At the DFT-r2SCAN level, a (101) slab of WMo5Al2 in P-4m2, no. 115 (terminated by a half-occupied layer of Al over WMo) shows an E_vac − EF of 4.51 eV.
At the DFT-r2SCAN level, a (001) slab of La2Pt4CuSi3 in P-4m2, no. 115 (terminated by La over Pt) shows an E_vac − EF of 2.00 eV.
According to DFT-r2SCAN, a (100) slab of V3Co20B6 in Fm-3m, no. 225 (terminated by B over 4 Co) has an E_vac − EF of 4.88 eV.
At the r2SCAN+rVV10 level, a (100) slab of BiSn3Se6 in P21/m, no. 11 (terminated by Sn over Se (out of SnSe), Se, Bi and Se) shows an E_vac − EF of 4.95 eV.
At the DFT-r2SCAN level, a (101) slab of Sc11Si10 in I4/mmm, no. 139 (terminated by Si over 4 Sc) shows an E_vac − EF of 3.66 eV.
According to DFT-r2SCAN, the (111) surface of quaternary Heusler CrFeCoGa in F-43m (ending in half a plane of Fe over Cr) has an E_vac − EF of 4.02 eV.
At the DFT-r2SCAN level, the (111) surface of Cu13Ge3MoS16 in P-43n (ending in 10 S (out of 16 S) over Cu10Ge3 (out of Cu13Ge3) and Mo) shows an E_vac − EF of 5.70 eV.
At the DFT-r2SCAN level, the (110) surface of Mg6Bi2PN in Fm-3m (ending in 2 Mg over Mg2Bi2PN) shows an E_vac − EF of 3.58 eV.
At the DFT-r2SCAN level, a (100) slab of SrAu4Al8Si in P4mm, no. 99 (terminated by Au2Al4Si over SrAu2Al4) shows an E_vac − EF of 4.62 eV.
According to DFT-r2SCAN, the (100) surface of half-Heusler MnNiSb in F-43m (ending in half a plane of Ni over MnSb) has an E_vac − EF of 4.07 eV.
At the DFT-r2SCAN level, a (100) slab of Co2FeGa in Fm-3m, no. 225 (terminated by 2 Co over FeGa) shows an E_vac − EF of 4.16 eV.
At the DFT-r2SCAN level, a (111) slab of B2 TaW (terminated by W over Ta) shows an E_vac − EF of 4.06 eV.
According to DFT-r2SCAN, a (001) slab of La2Ni4GaP3 in P-4m2, no. 115 (terminated by a half-occupied layer of Ni over GaP) has an E_vac − EF of 4.54 eV.
According to DFT-r2SCAN, the (001) surface of Y3Ge7 in Cmmm (ending in Ge (out of 5 Ge) over Y3Ge2) has an E_vac − EF of 4.16 eV.
At the DFT-r2SCAN level, the (10-11) surface of Sr3Cu2Zn2As4 in P-3m1 (ending in Sr (out of SrAs) over Cu, As (out of SrAs) and As) shows an E_vac − EF of 2.47 eV.
According to DFT-r2SCAN, the (001) surface of Y2RuZn in P4/mmm (ending in Zn over Y) has an E_vac − EF of 4.01 eV.
According to DFT-r2SCAN, the (011) surface of HfZr2NiRh2Al3 in Amm2 (ending in Rh over Zr) has an E_vac − EF of 3.91 eV.
At the DFT-r2SCAN level, a (100) slab of Er5Mg24 in I-43m, no. 217 (terminated by Er over 2 Mg) shows an E_vac − EF of 3.28 eV.
According to DFT-r2SCAN, the (100) surface of Mn2Ga2Ge in C2/m (ending in Ge over MnGa) has an E_vac − EF of 4.78 eV.
At the DFT-r2SCAN level, a (021) slab of Mg5Pd6Si in Cmmm, no. 65 (terminated by a half-occupied layer of Mg over Pd) shows an E_vac − EF of 3.71 eV.
At the DFT-r2SCAN level, the (100) surface of LuRh3B in Pm-3m (ending in LuRh over Rh2B) shows an E_vac − EF of 4.04 eV.
According to DFT-r2SCAN, a (100) slab of CoAlSi in P21/m, no. 11 (terminated by Si over Al) has an E_vac − EF of 4.55 eV.
According to DFT-r2SCAN, a (001) slab of TiW3 in Immm, no. 71 (terminated by TiW over W) has an E_vac − EF of 4.74 eV.
According to DFT-r2SCAN, the (10-11) surface of Zr2RuAl3 in P63/mmc (ending in Ru over 2 Al) has an E_vac − EF of 4.07 eV.